Within Stillinger-Weber (force field), CdHg4SeTe4 [Imm2] is found to have a lowest optical phonon at the zone centre (negative if imaginary) of 31.14 cm⁻¹.
Within PBEsol+D3, Cs3H2F [P-3m1] is found to have a lowest optical phonon at the zone centre (negative if imaginary) of 36.45 cm⁻¹.
Ta3GaC2 [P63/mmc] was studied in PET-OMAD-S (machine-learned potential), where its lowest optical phonon at the zone centre (negative if imaginary) equals 46.94 cm⁻¹.
U2Hf [P6/mmm] was studied in PET-OMat-S (machine-learned potential), where its lowest optical phonon at the zone centre (negative if imaginary) equals 91.22 cm⁻¹.
Within rVV10, C52H46O4 [P-1] (at 4 GPa) is found to have a lowest optical phonon at the zone centre (negative if imaginary) of 49.25 cm⁻¹.
MgCdHg2S4 [P3m1] was studied in MACE-MPA-0 (machine-learned potential), where its lowest optical phonon at the zone centre (negative if imaginary) equals 16.40 cm⁻¹.
Within MACE-MPA-0+D3(BJ) (machine-learned potential), LiReO4 [I41cd] is found to have a lowest optical phonon at the zone centre (negative if imaginary) of 27.75 cm⁻¹.
Within PET-OMat-S (machine-learned potential), CsHSb2MoO9 [P21/c] is found to have a lowest optical phonon at the zone centre (negative if imaginary) of 10.42 cm⁻¹.
Within DFT-PBEsol, Pt7Pd [Fm-3m] is found to have a lowest optical phonon at the zone centre (negative if imaginary) of 95.29 cm⁻¹.
Within DFT (r2SCAN), MgAg6Al [P4/mmm] is found to have a lowest optical phonon at the zone centre (negative if imaginary) of 55.47 cm⁻¹.
Within MACE-MPA-0 (machine-learned potential), Cs2Cu2HfTe4 [C222] is found to have a lowest optical phonon at the zone centre (negative if imaginary) of -34.98 cm⁻¹.
Within DFT-PBEsol, Ti4VGa3 [I4/mmm] is found to have a lowest optical phonon at the zone centre (negative if imaginary) of 115.2 cm⁻¹.
NbMoF6 [P4/mmm] was studied in PET-OMat-S (machine-learned potential), where its lowest optical phonon at the zone centre (negative if imaginary) equals -28.33 cm⁻¹.
Within DFT-PBEsol, Ga5P2AsSb2 [I-4m2] is found to have a lowest optical phonon at the zone centre (negative if imaginary) of 41.98 cm⁻¹.
Lu2Cu2SrPbS6 [Amm2] was studied in MACE-MPA-0 (machine-learned potential), where its lowest optical phonon at the zone centre (negative if imaginary) equals 14.15 cm⁻¹.
TiMoCo5Pt [Pmm2] was studied in DFT-PBEsol, where its lowest optical phonon at the zone centre (negative if imaginary) equals 130.6 cm⁻¹.